Calculated properties

Calculations on gaseous CCl2⁻ (doublet, anion of: dichloromethylene) with ωB97X-D3(BJ) yield a C–Cl distance (center to ligand) of 1.862 Å and a θ_Cl-C-Cl of 104 degrees.